DFT results

With PBE+U, we obtain for MgCoV₂O₇ (#5) a magnetization M of 0.00 μB/atom.

With SevenNet-l3i5 (machine-learned potential), we obtain for IrCo (#166) (biaxially strained by -1.6% in the (112̄0) plane) a volume of 12.5 A^3/atom.